Calculated properties

Q: What does rev-vdW-DF2 give for O in place of one Si atom 1.5 Å below the Si-terminated CoSi2(111) surface (remark: metastable, as the impurity lies over 1 eV lower away from the site)?
A: The height of the oxygen atom over the uppermost atoms of the pristine surface is -1.46 angstrom, the displacement Δr of O from its nominal lattice site is 0.07 angstrom, the O–Co NN distance is 2.17 angstrom, the O–Si NN distance is 2.59 angstrom, the net Bader charge of O is -0.90 e and the maximum host-atom displacement is 0.15 angstrom.

Q: What does rev-vdW-DF2 give for atomic O on the Si-terminated tetragonal MoSi2(112) surface (the most weakly bound atom of an adsorbed layer of 4.8 O atoms/nm² (4 per cell), with the others left on the surface, most stable site)?
A: The height of the oxygen atom over the uppermost atoms of the pristine surface is 0.52 angstrom, the O–Si NN distance is 1.73 angstrom, the r(O···O) to the closest other O in the layer is 2.71 angstrom and the net Bader charge of O is -1.54 e.

Q: What does rev-vdW-DF2 give for interstitial O in the subsurface of Si-terminated NbSi2(10-12) (1.0 O/nm², most stable site at depth ≤ 2.15 Å)?
A: The height of the oxygen atom over the uppermost atoms of the pristine surface is -1.04 angstrom, the O–Si NN distance is 1.70 angstrom and the net Bader charge of O is -1.46 e.

Task: estimate the rev-vdW-DF2 result for the transition state for diffusion of O into the Al(111) surface (2.0 O atoms/nm², between its most stable site on the surface and that up to 2.15 Å deep).
Answer: height of the oxygen atom over the uppermost atoms of the pristine surface -1.03 angstrom, O–Al NN distance 1.84 angstrom and net Bader charge of O -1.87 e

Task: estimate the rev-vdW-DF2 result for the TS for inward diffusion of O at Nb(110) (1.6 × 10¹⁴ O atoms/cm², between the preferred subsurface site in the top 2.15 Å and the preferred site 2.15–4.3 Å deep).
Answer: height of the oxygen atom over the uppermost atoms of the pristine surface -1.50 angstrom, O–Nb NN distance 1.97 angstrom and net Bader charge of O -1.28 e

Task: estimate the rev-vdW-DF2 result for atomic O on the Si-terminated tetragonal WSi2(112) surface (the most weakly bound atom of an adsorbed layer of 9.7 O atoms/nm² (8 per cell), with the others left on the surface, most stable site) (remark: the layer reconstructs the surface, and other reconstructions may be lower).
Answer: height of the oxygen atom over the uppermost atoms of the pristine surface 1.55 angstrom, O–Si NN distance 1.68 angstrom, r(O···O) to the closest other O in the layer 2.71 angstrom and net Bader charge of O -1.55 e

Q: What does rev-vdW-DF2 give for subsurface interstitial O under the Cu(111) surface (the most weakly bound atom of an adsorbed layer of 5.9 O atoms/nm² (3 per cell), with the others left on the surface, most stable site 2.15 to 4.3 Å deep) (remark: metastable, as a structure with another adatom moved lies lower)?
A: The height of the oxygen atom over the uppermost atoms of the pristine surface is -3.01 angstrom, the O–Cu NN distance is 1.94 angstrom, the r(O···O) to the closest other O in the layer is 4.50 angstrom and the net Bader charge of O is -1.08 e.

Q: What does rev-vdW-DF2 give for O in place of one Si atom 2.7 Å below the Si-terminated IrSi(011) surface (axes b < a < c, O relaxes off the site)?
A: The height of the oxygen atom over the uppermost atoms of the pristine surface is -3.19 angstrom, the displacement Δr of O from its nominal lattice site is 0.98 angstrom, the O–Si NN distance is 1.76 angstrom, the O–Ir NN distance is 2.16 angstrom, the net Bader charge of O is -1.15 e and the maximum host-atom displacement is 0.51 angstrom.

Q: What does rev-vdW-DF2 give for O_ad on NiAl(110) (mixed Al/Ni termination) (O coverage 10.0 atoms/nm² (7 per cell), most weakly bound adatom at its most stable site, the rest staying adsorbed)?
A: The height of the oxygen atom over the uppermost atoms of the pristine surface is 1.14 angstrom, the O–Al NN distance is 1.76 angstrom, the O–Ni NN distance is 2.00 angstrom, the r(O···O) to the closest other O in the layer is 2.88 angstrom and the net Bader charge of O is -1.47 e.

Q: What does rev-vdW-DF2 give for O in place of one Si atom 0.3 Å below the Si-terminated C49-TiSi2(021) surface (axes a < c < b, O relaxes off the site) (remark: the real surface would probably be partly covered by its own adatoms)?
A: The height of the oxygen atom over the uppermost atoms of the pristine surface is 0.07 angstrom, the displacement Δr of O from its nominal lattice site is 1.97 angstrom, the O–Si NN distance is 1.71 angstrom, the O–Ti NN distance is 2.13 angstrom, the net Bader charge of O is -1.42 e and the maximum host-atom displacement is 0.20 angstrom.

Task: estimate the rev-vdW-DF2 result for one oxygen atom incorporated substitutionally on the tantalum sublattice 0.9 Å beneath the epsilon-TaN(10-11) surface terminated by nitrogen (off-site relaxation of O) (remark: a host atom moved far off its site; metastable, as the impurity lies over 1 eV lower away from the site).
Answer: height of the oxygen atom over the uppermost atoms of the pristine surface 0.12 angstrom, displacement Δr of O from its nominal lattice site 2.26 angstrom, O–Ta NN distance 1.96 angstrom, net Bader charge of O -1.05 e and maximum host-atom displacement 1.21 angstrom

Q: What does rev-vdW-DF2 give for O in place of one Si atom 5.4 Å below the Sc-terminated ScSi(010) surface (axes c < a < b, O relaxes off the site)?
A: The height of the oxygen atom over the uppermost atoms of the pristine surface is -4.48 angstrom, the displacement Δr of O from its nominal lattice site is 1.13 angstrom, the O–Sc NN distance is 1.98 angstrom, the net Bader charge of O is -1.34 e and the maximum host-atom displacement is 0.19 angstrom.

Task: estimate the rev-vdW-DF2 result for interstitial O in the W(110) subsurface (energetically most favourable site 2.15–4.3 Å into the slab, at 1.8 O atoms per square nanometre).
Answer: height of the oxygen atom over the uppermost atoms of the pristine surface -3.63 angstrom, O–W NN distance 1.96 angstrom and net Bader charge of O -1.25 e

Task: estimate the rev-vdW-DF2 result for atomic O on the stepped Ir(211) surface (O coverage 9.6 atoms/nm² (7 per cell), most weakly bound adatom at its most stable site, the rest staying adsorbed).
Answer: height of the oxygen atom over the uppermost atoms of the pristine surface 0.89 angstrom, O–Ir NN distance 2.03 angstrom, r(O···O) to the closest other O in the layer 2.99 angstrom and net Bader charge of O -0.67 e

Q: What does rev-vdW-DF2 give for O adsorbed on Pd(111) (most favorable site, 1.7 O atoms nm⁻²)?
A: The height of the oxygen atom over the uppermost atoms of the pristine surface is 1.16 angstrom, the O–Pd NN distance is 1.99 angstrom and the net Bader charge of O is -0.65 e.

Q: What does rev-vdW-DF2 give for O in place of one Ni atom in the top plane of the ferromagnetic Ni(100) surface (off-site relaxation of O)?
A: The height of the oxygen atom over the uppermost atoms of the pristine surface is 0.90 angstrom, the displacement Δr of O from its nominal lattice site is 2.16 angstrom, the O–Ni NN distance is 1.83 angstrom, the net Bader charge of O is -0.86 e, the change in the slab's magnetic moment is -0.7 μB and the maximum host-atom displacement is 0.15 angstrom.